r2SCAN meta-GGA gives ErMo6Se8 in R-3 a volume of 20.4 Å³ per atom.
r2SCAN meta-GGA gives La3InO6 in R-3 a volume of 16.9 Å³ per atom.